Simulation summary

Crystal	Symmetry	System	Method	Remark	Result	measured
Mg$_2$VSe$_4$F	C2/m, #12	-	r2SCAN+rVV10	-	D$_{calc}$ 4.72 g cm⁻³; E$_{compound}$ − E$_{competing}$ phases 151 meV/atom; cohesive energy of the solid 3.99 eV atom⁻¹; D(E$_F$) 0.16 per eV per atom	-
Mn$_2$AlC	R$\bar{3}$m, #166	double counting: fixed, bands: r2scan, kelvin: 600	r2SCAN+DMFT at 600 K with a fixed double counting, paramagnetic	-	calculated paramagnetic-phase band gap from dynamical mean-field theory 0.0 eV; largest dynamically screened local magnetic moment along a single axis in the paramagnetic phase (DMFT) 0.80 μ_B; maximum instantaneous local moment along a single axis (DMFT) 2.11 μ_B	-
ZrSi$_2$N$_4$	Cc, #9	-	r2SCAN meta-GGA	-	V/N 12 Å³ per atom	-
HfMoO4	P2/c	-	r2SCAN+U	-	V/N 12 Å³ per atom	-
Mn$_8$Si	R$\bar{3}$m, #166	-	r2SCAN meta-GGA	-	max. atomic moment 3.69 μ_B; saturation magnetization 0.00 T; unsigned degree of spin polarisation at E$_F$ 0.00 %; energy advantage of parallel spin alignment over the best alternative arrangement -234 meV per magnetic atom	-
CaCo$_2$AlSi$_2$	Cmcm, #63	-	r2SCAN meta-GGA	-	bulk elastic modulus 121 GPa	-
YSn2S3Cl	Cm	-	r2SCAN+rVV10	-	enthalpy of formation -1.2 eV atom⁻¹	-
Y$_3$Sc(OH)$_{12}$	Pm, #6	-	r2SCAN+rVV10	-	shear modulus 34 GPa; Young's modulus (Y) 92 GPa	-
Mg$_2$NBr	R$\bar{3}$m, #166	-	r2SCAN meta-GGA	-	bulk elastic modulus 83 GPa	-
MnFeO$_3$	P$\bar{1}$, #2	-	r2SCAN meta-GGA	-	magnetization μ_0M (r2SCAN) 0.23 T	-
Y$_8$Si	C2/m, #12	-	r2SCAN meta-GGA	-	D$_{calc}$ 4.36 g cm⁻³; E$_{compound}$ − E$_{competing}$ phases 56 meV/atom; cohesive energy of the solid 4.36 eV atom⁻¹; D(E$_F$) 0.81 per eV per atom	-
Ho$_3$Ta$_5$Os$_8$	Pm$\bar{3}$m, #221	-	r2SCAN meta-GGA	-	D$_{calc}$ 17.93 g cm⁻³; E$_{compound}$ − E$_{competing}$ phases 88 meV/atom; D(E$_F$) 0.33 per eV per atom	-
Pr4Mn8GeSi3C4	P4mm	-	r2SCAN+DMFT at 600 K with a fixed double counting, paramagnetic	4f levels left out; 4f moments left out	calculated paramagnetic-phase band gap from dynamical mean-field theory 0.0 eV; long-time local moment from DMFT 1.67 μ_B	-
NiAl3Ge3	P4/nmm	-	r2SCAN meta-GGA	-	D$_{calc}$ 4.96 g cm⁻³; E$_{compound}$ − E$_{competing}$ phases 209 meV/atom; cohesive energy of the solid 3.89 eV atom⁻¹; D(E$_F$) 0.20 per eV per atom	-
TaRh$_6$Sb	I4/mmm, #139	-	r2SCAN meta-GGA	-	D$_{calc}$ 12.93 g cm⁻³; E$_{compound}$ − E$_{competing}$ phases 13 meV/atom; cohesive energy of the solid 5.84 eV atom⁻¹; D(E$_F$) 0.52 per eV per atom	-
K$_3$NaBi$_2$	P$\bar{3}$m1, #164	-	HSE06 with spin-orbit coupling	-	calculated bandgap energy 0.0 eV	-
SnMo$_2$O$_6$	P4$_2$/mnm, #136	-	r2SCAN+U+rVV10	-	net spin moment 0.4 μB per atom	-
CoPd$_2$F$_6$	P4$_2$/mnm, #136	-	r2SCAN+U	-	calculated bandgap energy 1.7 eV	-
Zn7Fe22O40	Cm	-	r2SCAN+U	-	V/N 11 Å³ per atom	-
La$_4$Ni$_3$O$_{10}$	Cmce, #64	-	r2SCAN meta-GGA	-	D$_{calc}$ 7.15 g cm⁻³; E$_{compound}$ − E$_{competing}$ phases -2 meV/atom; cohesive energy of the solid 6.11 eV atom⁻¹; D(E$_F$) 0.11 per eV per atom	La4Ni3O10 (Fmmm): density 7.16 g/cm³ (powder, 298 K, from literature cell parameters, X-ray density)
Na$_6$BaI$_8$	Fm$\bar{3}$m, #225	-	r2SCAN meta-GGA	-	net spin moment 0.0 μB per atom	-
TiTa$_4$Se$_6$S$_2$	P6$_3$/mmc, #194	-	r2SCAN+rVV10	the magnetic order is undecided	max. atomic moment 0.70 μ_B; saturation magnetization 0.04 T; unsigned degree of spin polarisation at E$_F$ 14 %; energy advantage of parallel spin alignment over the best alternative arrangement 1.9 meV per magnetic atom	-
AuZn$_2$Bi	P$\bar{3}$m1, #164	-	r2SCAN+rVV10	-	V/N 20 Å³ per atom	-
MoRu$_{40}$Si$_{39}$	I4/m, #87	-	r2SCAN meta-GGA	-	center of gravity of the occupied Ru d-projected DOS -3.70 eV	-
W$_4$Ge$_3$	P2$_1$/m, #11	-	r2SCAN meta-GGA	-	enthalpy of formation 0.1 eV atom⁻¹	-
Al$_2$NbWO$_4$Cl$_8$	C2/m, #12	-	r2SCAN+U+rVV10	the magnetic order is undecided	max. atomic moment 0.40 μ_B; saturation magnetization 0.04 T; energy advantage of parallel spin alignment over the best alternative arrangement 0.0 meV per magnetic atom	-
AuSbTe$_3$	P6$_3$/mmc, #194	-	r2SCAN+rVV10	-	net spin moment 0.0 μB per atom	-
Ni$_{12}$AlO$_{26}$	R$\bar{3}$, #148	-	r2SCAN meta-GGA	-	net spin moment 0.0 μB per atom	-
CaTcN$_2$	I$\bar{4}$2d, #122	-	r2SCAN meta-GGA	-	net spin moment 0.0 μB per atom	-
NbPdS$_3$	P2$_1$/m, #11	-	r2SCAN+rVV10	-	enthalpy of formation -0.8 eV atom⁻¹	-
Mn$_3$FeB$_{16}$	P2/m, #10	-	r2SCAN meta-GGA	the magnetic order is undecided	net spin moment 0.0 μB per atom	-
Ga$_2$GeSi$_2$Te$_3$	R3m, #160	-	optB86b-vdW	-	D$_{calc}$ 4.97 g cm⁻³; E$_{compound}$ − E$_{competing}$ phases 41 meV/atom; D(E$_F$) 0.08 per eV per atom	-